compound & symmetry & system & method & remark & result \\
\hline
O_i near the a-SiO$_{2}$/a-InGaZnO$_{4}$ interface & - & 0.4 Å into the amorphous InGaZnO4 from interface 2, bonded to 1 O + 1 Si at charge +1, bonded to 1 Si + 1 Zn at charge -2 & HSE06 & one site in one model; the defect moves or rebonds away from this site & total spin magnetisation in charge state 0 0.00 μ_B; nearest-neighbour distance of the O atom (O–Si), q = 0 1.565 angstrom; net atomic charge on the O atom from IAO population analysis, charge state 0 -1.07 e \\
beta-Ga2O3 & C2/m & As on O's site, threefold (two tetrahedral Ga neighbors) O site, charge -1, As relaxed off the site, no free-carrier scattering, 1e20 defects/cm³, averaged over directions & HSE06 (partly with r2SCAN force constants) + T-matrix and Boltzmann transport & the same calculation in r2SCAN missed its lab check on dopants that give free carriers; the defect's scattering is probably a little low; probably a little high, from the phonon mesh & relative reduction in κ$_{ph}$ (300 K) 24 %; excess thermal resistivity at 300 K 20 m K/kW \\
Sr$_{2}$TiO$_{4}$ (Ruddlesden-Popper) & - & (001) film at -0.5% biaxial strain, space group I4/mmm & r2SCAN+rVV10 & not checked against measurements & theoretical energy band gap 2.47 eV \\
PtSi(011) (Si termination, axes b < a < c) with a CN adlayer & - & 1.58 nm² cell & RPBE//rev-vdW-DF2 & not checked against measurements; the surface itself rearranges; at best metastable in rev-vdW-DF2; a forced packing, past saturation & mean energy of formation per adspecies at a surface density of 10.8 nm⁻², relative to CH$_{4}$(g), NH$_{3}$(g) and H$_{2}$(g) 3.60 eV \\
gas-phase reaction Sr(mmp)2 → Sr(mmp) + mmp & - & mmp: 1-methoxy-2-methyl-2-propoxo & PBE0-D3(BJ) & - & d$_{min}$(Sr-O) to the leaving ligand in the reactant 2.264 angstrom; r$_{max}$(Sr–O), leaving ligand, reactant 2.553 angstrom; total Wiberg-Mayer bond order to the dissociating ligand 0.33; net Bader charge on the leaving group in the reactant -0.82 e; electronic dissociation energy to unrelaxed fragments 444 kJ mol⁻¹ \\
dissociative ionization of gaseous Zr(NCO)$_{4}$ to Zr(NCO)$_{3}$⁺ + NCO + 2e⁻ by electron impact & - & - & B2GP-PLYP-D3(BJ)//ωB97X-D3(BJ) & not checked against measurements & minimum energy thermochemically required for the reaction at 0 K 12.56 eV \\
amorphous SiO$_{2}$ with a surface Si-CH$_{3}$ density of 4.1 nm⁻² & - & C atom (in C3H6O2; bonded to 2 O and C, and to C of the surface) of reacted EtCOOH (turned into C4H9O2 (with CH3 from the slab, on Si)), coverage 0.69 per nm² & r2SCAN ΔSCF on r2SCAN+rVV10 geometries & not checked against measurements; one small patch, and a learned potential made the glass; other products may be lower & core-level C 1s binding-energy shift (relative to C bonded to 2 O and C in gaseous EtCOOH) -1.90 eV; initial-state part of the C 1s shift (relative to C bonded to 2 O and C in gaseous EtCOOH) -0.50 eV; final-state (screening) part of the C 1s shift (relative to C bonded to 2 O and C in gaseous EtCOOH) -1.40 eV \\
aqueous cleavage of the Si-H bond of Si(AsH2)(SiH3)(OH)-H (a cluster model of silicon with arsenic) by water & - & 3 further explicit waters, in pure water, associative path & LC-ωPBE-D3(BJ)/SMD//B3LYP-D4 & this method missed its lab check; the change with temperature is unreliable & log10(k$_{Eyring}$/s⁻¹) per bond at 80 °C in pure water -3.2; log10(k$_{Eyring}$/s⁻¹) per bond at 160 °C in pure water -1.8 \\